First-principles data

BaAl2S4 in #66; r2SCAN meta-GGA; mean sound velocity (Debye average): 2.90 km s⁻¹; maximum sound velocity over all directions: 6.04 km s⁻¹; minimum acoustic velocity v_min over all propagation directions: 2.22 km s⁻¹; polycrystalline specific acoustic impedance ρv_L: 13.7 MRayl; κ_min (Cahill, 300 K): 0.60 W/(m·K)
ZrO2 in #29; r2SCAN meta-GGA; mean sound velocity (Debye average): 4.69 km s⁻¹; maximum sound velocity over all directions: 8.04 km s⁻¹; minimum acoustic velocity v_min over all propagation directions: 3.74 km s⁻¹; polycrystalline specific acoustic impedance ρv_L: 45.6 MRayl; κ_min (Cahill, 300 K): 1.36 W/(m·K)
CsBrF in #139; r2SCAN meta-GGA; mean sound velocity (Debye average): 1.50 km s⁻¹; maximum sound velocity over all directions: 3.67 km s⁻¹; minimum acoustic velocity v_min over all propagation directions: 1.07 km s⁻¹; polycrystalline specific acoustic impedance ρv_L: 11.3 MRayl; κ_min (Cahill, 300 K): 0.30 W/(m·K)
NbS2Cl2 in Cmce; r2SCAN+rVV10; mean sound velocity (Debye average): 1.83 km s⁻¹; maximum sound velocity over all directions: 5.87 km s⁻¹; minimum acoustic velocity v_min over all propagation directions: 0.77 km s⁻¹; polycrystalline specific acoustic impedance ρv_L: 13.2 MRayl; κ_min (Cahill, 300 K): 0.54 W/(m·K)
ZnIn2SnN4 in #121; r2SCAN meta-GGA; mean sound velocity (Debye average): 3.30 km s⁻¹; maximum sound velocity over all directions: 6.30 km s⁻¹; minimum acoustic velocity v_min over all propagation directions: 2.16 km s⁻¹; polycrystalline specific acoustic impedance ρv_L: 38.9 MRayl; κ_min (Cahill, 300 K): 0.96 W/(m·K)